Calculated properties

Q: What does r2SCAN+rVV10 give for NaLa$_{3}$Ga$_{4}$ in Pmmn, orthorhombic?
A: The ρ$_{calc}$ is 5.44 g/cm^3, the formation energy with respect to competing phases is 33 meV atom⁻¹, the E$_{coh}$ is 3.86 eV per atom and the density of states at the Fermi level is 0.51 per eV per atom.

Task: estimate the r²SCAN result for Ti$_{6}$Hg$_{7}$N$_{3}$ in R$\bar{3}$m, rhombohedral.
Answer: ρ$_{calc}$ 10.73 g/cm^3, E$_{coh}$ 3.69 eV per atom and density of states at the Fermi level 0.532 per eV per atom

Q: What does r²SCAN give for Cs2Hg in P42/mnm?
A: The ρ$_{calc}$ is 3.34 g/cm^3, the formation energy with respect to competing phases is 53 meV atom⁻¹, the E$_{coh}$ is 0.72 eV per atom and the density of states at the Fermi level is 0.66 per eV per atom.

Q: What does r²SCAN give for V$_{4}$Ir in I4/m, tetragonal?
A: The ρ$_{calc}$ is 9.95 g/cm^3, the E$_{coh}$ is 5.59 eV per atom and the density of states at the Fermi level is 0.57 per eV per atom.

Q: What does r²SCAN give for Ca$_{2}$Ta$_{3}$N$_{6}$ in P$\bar{3}$1m, trigonal?
A: The ρ$_{calc}$ is 8.05 g/cm^3, the E$_{coh}$ is 6.38 eV per atom and the density of states at the Fermi level is 0.29 per eV per atom.

Task: estimate the r²SCAN result for Zr$_{5}$TiNi$_{6}$As$_{5}$P in P2$_{1}$/m, monoclinic.
Answer: ρ$_{calc}$ 7.84 g/cm^3, formation energy with respect to competing phases 28 meV atom⁻¹, E$_{coh}$ 5.35 eV per atom and density of states at the Fermi level 0.48 per eV per atom

Q: What does r²SCAN give for FePt in I4$_{1}$/amd, tetragonal?
A: The ρ$_{calc}$ is 14.91 g/cm^3, the formation energy with respect to competing phases is 62 meV atom⁻¹, the E$_{coh}$ is 5.44 eV per atom and the density of states at the Fermi level is 0.74 per eV per atom.
Experiment gives FePt (P4/mmm) a density of 15.5 g/cm³ (equiatomic permanent-magnet alloy).

Q: What does r²SCAN give for AgAl$_{2}$ in Fm$\bar{3}$m, cubic?
A: The ρ$_{calc}$ is 4.86 g/cm^3, the E$_{coh}$ is 3.35 eV per atom and the density of states at the Fermi level is 0.282 per eV per atom.

Q: What does r²SCAN give for Hf$_{2}$CN in Fd$\bar{3}$m, cubic?
A: The ρ$_{calc}$ is 13.19 g/cm^3, the formation energy with respect to competing phases is 8 meV atom⁻¹, the E$_{coh}$ is 7.84 eV per atom and the density of states at the Fermi level is 0.22 per eV per atom.

Task: estimate the r²SCAN result for ZnAl2SiN4 in I-42m.
Answer: ρ$_{calc}$ 4.09 g/cm^3, formation energy with respect to competing phases 14 meV atom⁻¹ and E$_{coh}$ 5.35 eV per atom

Q: What does HSE06 give for Cu8PdO9 in C2/c?
A: The ρ$_{calc}$ is 6.35 g/cm^3 and the formation energy with respect to competing phases is -2 meV atom⁻¹.

Task: estimate the r²SCAN result for LaCuGe$_{3}$ in P2/m, monoclinic.
Answer: ρ$_{calc}$ 6.92 g/cm^3, formation energy with respect to competing phases 46 meV atom⁻¹, E$_{coh}$ 4.39 eV per atom and density of states at the Fermi level 0.22 per eV per atom

Task: estimate the r²SCAN result for MgZn$_{5}$O$_{6}$ in P31m, trigonal.
Answer: ρ$_{calc}$ 5.24 g/cm^3, formation energy with respect to competing phases 16 meV atom⁻¹ and E$_{coh}$ 4.02 eV per atom

Q: What does r2SCAN+rVV10 give for Li$_{8}$Zn$_{4}$Al$_{2}$VSbS$_{16}$ in P2, monoclinic?
A: The ρ$_{calc}$ is 2.72 g/cm^3, the formation energy with respect to competing phases is 39 meV atom⁻¹ and the E$_{coh}$ is 3.75 eV per atom.

Task: estimate the r²SCAN result for TiCoNi13Zn8GaAl6 in Amm2.
Answer: ρ$_{calc}$ 7.52 g/cm^3, formation energy with respect to competing phases 33 meV atom⁻¹, E$_{coh}$ 3.96 eV per atom and density of states at the Fermi level 0.49 per eV per atom

Q: What does r²SCAN give for Hf$_{2}$TiC$_{2}$ in C2/m, monoclinic?
A: The ρ$_{calc}$ is 10.16 g/cm^3, the formation energy with respect to competing phases is 50 meV atom⁻¹, the E$_{coh}$ is 7.40 eV per atom and the density of states at the Fermi level is 0.33 per eV per atom.